DFT results

[r2SCAN] (101) Ti5GaSb2 surface (I4/mcm), d_slab = 6.9 Å: work function = 3.76 eV